DFT results

PET-OMAD-S (machine-learned potential) predicts that a neutral Sn vacancy (3-fold site) in Sn2CGe (R3m) (28-atom cell, from the pure elements) has an E_f of 2.83 eV.
PET-OMat-S (machine-learned potential) gives a neutral Mo vacancy (site 1 of 2) in MoN (P63/mmc) (32-atom cell, Mo-rich) an E_f of 0.70 eV.
vdW-DF-cx predicts that a neutral V(Ge) center in Ge3 N8 Si3 (R3, #146) (28-atom supercell, elemental reference states) (remark: doubtful: it includes the strain energy of another functional's geometry) has an E_f of 8.40 eV.
PBEsol gives a neutral V(N) center (site 1 of 8) in Ge1 N8 Si5 (Pm, #6) (28-atom supercell, elemental reference states) (remark: doubtful) an E_f of 5.38 eV.
LDA gives a neutral V(Bi) center in Bi1 Sb1 Sn1 Te4 (C2/m, #12) (42-atom supercell, elemental reference states) (remark: doubtful: it includes the strain energy of another functional's geometry) an E_f of 2.30 eV.
rev-vdW-DF2 gives a neutral V(Nb) center in Ge4 Nb1 Ti1 (Amm2, #38) (30-atom supercell, elemental reference states) (remark: doubtful: it includes the strain energy of another functional's geometry) an E_f of 0.45 eV.
MACE-MPA-0 (machine-learned potential) gives a neutral V(O) center (site 1 of 5) in Mg1 O8 Zn7 (Amm2, #38) (32-atom supercell, elemental reference states) an E_f of 4.29 eV.
PBE gives a neutral Sb(i) center in Al3 As4 In2 Sb1 (Cm, #8) (30-atom supercell, elemental reference states) an E_f of 3.27 eV.
r2SCAN gives a neutral V(Si) center (site 1 of 3) in open-framework Si (Si24) (36-atom supercell, elemental reference states) an E_f of 3.84 eV.
PBEsol predicts that a neutral V(Zn) center in Mg1 O2 Zn1 (P4/mmm, #123) (32-atom supercell, elemental reference states) has an E_f of 3.75 eV.
SevenNet-l3i5 (machine-learned potential) gives a neutral Cu(i) center in C2 Nb1 Si1 (R3m, #160) (28-atom supercell, elemental reference states) an E_f of 1.43 eV.
r2SCAN predicts that a neutral Ge(Si) center (next to 4 Ge) in Ge3 Si2 (R-3m, #166) (30-atom supercell, Ge-rich conditions) (remark: doubtful: it includes the strain energy of another functional's geometry) has an E_f of 0.00 eV.
RPBE gives a neutral Sn vacancy (site 4 of 4) in Pb2Sn4S3Se3 (Pm) (24-atom cell, from the pure elements) (remark: doubtful: it includes the strain energy of another functional's geometry) an E_f of 0.97 eV.
MACE-MPA-0 (machine-learned potential) predicts that a neutral Cu(i) center in Hf1 O8 Ti1 Zr2 (I-4, #82) (24-atom supercell, elemental reference states) has an E_f of 3.77 eV.
LDA gives a neutral Sc(In) center in In2 N5 Sc3 (Immm, #71) (30-atom supercell, elemental reference states) (remark: doubtful: it includes the strain energy of another functional's geometry) an E_f of -4.76 eV.
MACE-MPA-0+D3(BJ) (machine-learned potential) predicts that a neutral V(S) center (site 3 of 4) in Mo1 S4 W1 (P-3m1, #164) (48-atom supercell, elemental reference states) has an E_f of 2.99 eV.
r2SCAN gives a neutral V(Cu) center in Cu1 Ir1 (P4/mmm, #123) (32-atom supercell, Cu-rich conditions) an E_f of 1.50 eV.
PBE gives a neutral V(Ge) center (site 1 of 4) in Ge7 Si3 (Cm, #8) (30-atom supercell, Ge-rich conditions) (remark: doubtful: it includes the strain energy of another functional's geometry) an E_f of 1.95 eV.
PET-MAD-S 1.6 (machine-learned potential) predicts that a neutral As(Sb) center (site 1 of 4) in As2 Ga5 In1 Sb4 (P1, #1) (24-atom supercell, elemental reference states) has an E_f of -0.29 eV.
PET-OMat-S (machine-learned potential) predicts that a neutral V(Te) center in Re1 S1 Te1 (I-4m2, #119) (24-atom supercell, elemental reference states) has an E_f of 2.63 eV.
PBE predicts that a neutral Cu(i) center in As1 Cu2 (P4/nmm, #129) (24-atom supercell, Cu-rich conditions) (remark: doubtful: it includes the strain energy of another functional's geometry) has an E_f of 1.36 eV.
revTPSS gives a neutral V(C) center in C2 Cu2 Mg1 Zr1 (P4/mmm, #123) (24-atom supercell, elemental reference states) (remark: doubtful: it includes the strain energy of another functional's geometry) an E_f of -0.16 eV.
LAK gives a neutral La-on-Al antisite in MgLaAuAl (F-43m) (32-atom cell, from the pure elements) (remark: doubtful: it includes the strain energy of another functional's geometry) an E_f of 1.24 eV.
PET-MAD-S 1.6 (machine-learned potential) gives a neutral Ge(C) center in C1 Ge3 (P6_3mc, #186) (32-atom supercell, C-rich conditions) an E_f of -2.07 eV.